β-Si3N4(0001) with 6.0 NH2/nm² and 6.0 NH/nm², band of the bend of NH bonded to two Si (the higher in wavenumber of 2 such; 3 modes per cell) at the reacting site before the step N-H* + HfI4 → N-HfI3* + HI, computational cell 1.5 nm² in area; PBEsol (remark: not checked against measurements; rough, from few k-points); per-cell infrared absorption intensity summed over x and y in the surface plane: 710 km/mol
α-cristobalite SiO2(101) with 4.9 single silanols per nm², band of the Si-O stretch of O bonded to Hf and Si (mixed with the Hf-O stretch of O bonded to Hf and Si; one mode per cell) at the reacting site after the step O-HfBr3* + H2S → O-HfBr2(SH)* + HBr (earlier: HfBr4 binds at O-H and loses Br as HBr), 1.6 nm² cell; PBEsol (remark: not checked against measurements; the product may have lower forms); integrated IR absorption intensity per cell, polarised along the surface normal: 290 km/mol
bare Ru(0001), band of the skeletal bend at CH bonded to two C and Ru (the 3rd highest in wavenumber of 3 such; 3 modes per cell) at the reacting site after the step RuCp2 → Ru(C5H5)* + C5H5*, 1.0 nm² cell; r²SCAN+rVV10 (remark: not checked against measurements; the product may have lower forms); integrated IR absorption intensity per cell, polarised along the surface normal: 0.0 km/mol
amorphous InGaZnO4 surface model (OH coverage = 6.9 nm⁻²), band of the twist of SiH2 bonded to N and O (one mode per cell) at the reacting site before the step O-SiH2(NEt2)* + H2O → O-SiH2(OH)* + HNEt2 (earlier: SiH2(NEt2)2 binds at O-H and loses NEt2 as HNEt2), computational cell 1.2 nm² in area; PBEsol (remark: not checked against measurements; one small patch, and a learned potential made the glass; rough, from few k-points); per-cell infrared absorption intensity summed over x and y in the surface plane: 110 km/mol
bare germanium (001) surface with a 2×1 reconstruction, band of the antisymmetric B-H stretch of BH2 bonded to two Ge (one mode per cell) at the reacting site after the step BH3(g) → BH2* + H* (at the two atoms of one dimer (bare Ge and bare Ge)), computational cell 2.6 nm² in area; PBEsol (remark: not checked against measurements; other bonds also changed, which the equation doesn't show; the product may have lower forms); integrated IR absorption intensity per cell, polarised along the surface normal: 0.0 km/mol
bare Mo(110), band of the rock of CH3 bonded to Ga (the lower in wavenumber of 2 such; one mode per cell) at the reacting site after the step GaMe3 → GaMe2* + Me*, 1.1 nm² cell; PBEsol (remark: not checked against measurements; the product may have lower forms); integrated IR absorption intensity per cell, polarised along the surface normal: 0.2 km/mol
clean (100) face of silicon with p(2×2)-ordered buckled dimers, band of the N-C stretch of CH3 bonded to N (mixed with the C-C stretch of CH3 bonded to C; the lower in wavenumber of 2 such; 3 modes per cell) at the reacting site after the step Hf(NEtMe)4 → Hf(NEtMe)3* + NEtMe*, computational cell 1.2 nm² in area; rev-vdW-DF2 (remark: not checked against measurements; the product may have lower forms); integrated IR absorption intensity per cell, polarised along the surface normal: 16 km/mol
hydroxylated α-Al2O3(0001), with 15.3 bridging OH per nm², band of the Mo-F stretch of F bonded to Mo (mixed with the Al-O stretch of OH bonded to two Al; one mode per cell) at the reacting site before the step O-H* + (O)2MoF4* → (O)3MoF3* + HF (earlier: MoF6 binds at O-H and loses F as HF, then the grafted group loses F as HF to another O-H), 1.4 nm² cell; PBEsol (remark: not checked against measurements; less sure, as it couples to atoms that were held); integrated IR absorption intensity per cell, polarised along the surface normal: 0.1 km/mol
aminated m-HfO2(001) carrying 3.8 μ2-NH2 and 3.8 μ2-OH per nm², band of the O-H stretch of hydrogen-bonded OH bonded to three Hf (one mode per cell) at the reacting site after the step N-H* + HfCl4 → N-HfCl3* + HCl, computational cell 1.1 nm² in area; r²SCAN+rVV10 (remark: not checked against measurements; the product may have lower forms); integrated IR absorption intensity per cell, polarised along the surface normal: 2.4 km/mol
hydroxylated monoclinic ZrO2(-111), with 4.5 bridging OH per nm², band of the Zr-O stretch of O bonded to Hf and Zr (mixed with the antisymmetric Zr-O stretch of O bonded to Hf and three Zr; one mode per cell) at the reacting site before the step O-H* + O-HfCl3* → (O)2HfCl2* + HCl (earlier: HfCl4 binds at O-H and loses Cl as HCl), 1.3 nm² cell; PBEsol (remark: not checked against measurements; less sure, as it couples to atoms that were held; rough, from few k-points); per-cell infrared absorption intensity summed over x and y in the surface plane: 420 km/mol
clean Rh(111), band of the scissor of NH2 bonded to two Rh (2 modes per cell) at the reacting site after the step N2H4 → NH2* + NH2* (N2H4 dissociates at its N-N bond), computational cell 1.0 nm² in area; PBEsol (remark: not checked against measurements; the product may have lower forms); integrated IR absorption intensity per cell, polarised along the surface normal: 58 km/mol